DFT results

LiMgScWN4 [Pc] / r2SCAN / modulus of rigidity: 57 GPa / tensile modulus: 146 GPa
monoclinic TaNi2Nd3O9 [P2_1/c, #14] / r2SCAN+U / modulus of rigidity: 73 GPa / tensile modulus: 192 GPa